Simulation summary

Within PBEsol, hcp Y (0001) (P6_3/mmc, No. 194) (13.9 Å thin film) is found to have an average nearest-neighbour interatomic distance of 3.437 angstrom, a geometric slab thickness excluding atomic radii of 11.08 angstrom and a shortest nearest-neighbor distance of 3.421 angstrom.
TiGeSi (001) (C2/c, No. 15) (4.3 Å thin film) was studied in PBE, where its average nearest-neighbour interatomic distance equals 2.528 angstrom, its geometric slab thickness excluding atomic radii equals 2.448 angstrom and its shortest nearest-neighbor distance equals 2.412 angstrom.
The (100) surface of Hf3Zr2N5 (C2/m) (18.6 Å film) was studied in PBE, where its average nearest-neighbour interatomic distance equals 2.200 angstrom, its geometric slab thickness excluding atomic radii equals 17.25 angstrom and its shortest nearest-neighbor distance equals 2.034 angstrom.
LuScNi2Sb2 (11-20) (R3m, No. 160) (4.3 Å thin film) was studied in PBEsol, where its average nearest-neighbour interatomic distance equals 2.461 angstrom, its geometric slab thickness excluding atomic radii equals 2.352 angstrom and its shortest nearest-neighbor distance equals 2.329 angstrom.
The (001) surface of TiPt8 (I4/mmm) (3.9 Å film) was studied in PBE, where its average nearest-neighbour interatomic distance equals 2.651 angstrom, its geometric slab thickness excluding atomic radii equals 2.047 angstrom and its shortest nearest-neighbor distance equals 2.602 angstrom.
Within PBEsol, HfPdAl (110) (F-43m, No. 216) (6.5 Å thin film) is found to have an average nearest-neighbour interatomic distance of 2.551 angstrom, a geometric slab thickness excluding atomic radii of 4.275 angstrom and a shortest nearest-neighbor distance of 2.521 angstrom.
The (100) surface of WGeSi (I4mm) (6.5 Å film) was studied in PBEsol, where its average nearest-neighbour interatomic distance equals 2.576 angstrom, its geometric slab thickness excluding atomic radii equals 5.120 angstrom and its shortest nearest-neighbor distance equals 2.525 angstrom.
PbF2 (111) (Fm-3m, No. 225) (6.8 Å thin film) was studied in PBEsol, where its average nearest-neighbour interatomic distance equals 2.410 angstrom, its geometric slab thickness excluding atomic radii equals 4.623 angstrom and its shortest nearest-neighbor distance equals 2.370 angstrom.
Within r2SCAN, the (11-20) surface of ScGaN2 (P3m1) (6.7 Å film) is found to have an average nearest-neighbour interatomic distance of 1.933 angstrom, a geometric slab thickness excluding atomic radii of 5.265 angstrom and a shortest nearest-neighbor distance of 1.860 angstrom.
The (010) surface of CoWP (Pnma) (3.8 Å film) was studied in PBE, where its average nearest-neighbour interatomic distance equals 2.296 angstrom, its geometric slab thickness excluding atomic radii equals 2.243 angstrom and its shortest nearest-neighbor distance equals 2.197 angstrom.
Within PBEsol, TiNbCN (11-20) (R3m, No. 160) (7.6 Å thin film) is found to have an average nearest-neighbour interatomic distance of 2.061 angstrom, a geometric slab thickness excluding atomic radii of 6.171 angstrom and a shortest nearest-neighbor distance of 1.972 angstrom.
Within PBE, the (110) surface of zinc-blende GaSb (F-43m) (4.4 Å film) is found to have an average nearest-neighbour interatomic distance of 2.643 angstrom, a geometric slab thickness excluding atomic radii of 2.774 angstrom and a shortest nearest-neighbor distance of 2.643 angstrom.
ordered WGe0.5Si1.5 (010) (Amm2, No. 38) (6.9 Å thin film) was studied in PBE, where its average nearest-neighbour interatomic distance equals 2.545 angstrom, its geometric slab thickness excluding atomic radii equals 5.169 angstrom and its shortest nearest-neighbor distance equals 2.481 angstrom.
ordered Ga0.5Al0.5P0.5Sb0.5 (11-20) (R3m, No. 160) (6.2 Å thin film) was studied in PBE, where its average nearest-neighbour interatomic distance equals 2.449 angstrom, its geometric slab thickness excluding atomic radii equals 4.970 angstrom and its shortest nearest-neighbor distance equals 2.338 angstrom.
A 2D form of CdI2-type HfSe2 (number of layers: 5) was studied in PBE+D3(BJ), where its average nearest-neighbour interatomic distance equals 2.671 angstrom, its thickness between the outermost atoms equals 27.50 angstrom and its avg. interlayer spacing equals 6.081 angstrom.
NiAg3 (110) (P4/mmm, No. 123) (8.0 Å thin film) was studied in PBEsol, where its average nearest-neighbour interatomic distance equals 2.610 angstrom, its geometric slab thickness excluding atomic radii equals 6.146 angstrom and its shortest nearest-neighbor distance equals 2.482 angstrom.
Within PBE, SnCSi6 (11-20) (R3m, No. 160) (11.3 Å thin film) is found to have an average nearest-neighbour interatomic distance of 2.142 angstrom, a geometric slab thickness excluding atomic radii of 9.579 angstrom and a shortest nearest-neighbor distance of 1.916 angstrom.
Ga2AlPAs2 (010) (Imm2, No. 44) (6.0 Å thin film) was studied in PBE, where its average nearest-neighbour interatomic distance equals 2.424 angstrom, its geometric slab thickness excluding atomic radii equals 4.541 angstrom and its shortest nearest-neighbor distance equals 2.361 angstrom.
Within PBE, SrPdZnSi2 (100) (I-4m2, No. 119) (4.3 Å thin film) is found to have an average nearest-neighbour interatomic distance of 2.530 angstrom, a geometric slab thickness excluding atomic radii of 3.018 angstrom and a shortest nearest-neighbor distance of 2.346 angstrom.
antifluorite Li2S (111) (Fm-3m, No. 225) (13.1 Å thin film) was studied in PBEsol, where its average nearest-neighbour interatomic distance equals 2.445 angstrom.
Within PBE, TiNiSi2 (100) (Pmn2_1, No. 31) (7.6 Å thin film) is found to have an average nearest-neighbour interatomic distance of 2.403 angstrom, a geometric slab thickness excluding atomic radii of 5.984 angstrom and a shortest nearest-neighbor distance of 2.315 angstrom.
Within PBEsol, chalcopyrite CaGeN2 (110) (7.7 Å thin film) is found to have an average nearest-neighbour interatomic distance of 1.948 angstrom, a geometric slab thickness excluding atomic radii of 6.494 angstrom and a shortest nearest-neighbor distance of 1.754 angstrom.
Within LDA, L12 MnPt3 (111) (6.7 Å thin film) is found to have an average nearest-neighbour interatomic distance of 2.685 angstrom, a geometric slab thickness excluding atomic radii of 4.492 angstrom and a shortest nearest-neighbor distance of 2.665 angstrom.
ordered Cd0.5Zn0.5Se (010) (Cm, No. 8) (8.3 Å thin film) was studied in PBEsol, where its average nearest-neighbour interatomic distance equals 2.452 angstrom, its geometric slab thickness excluding atomic radii equals 6.928 angstrom and its shortest nearest-neighbor distance equals 2.373 angstrom.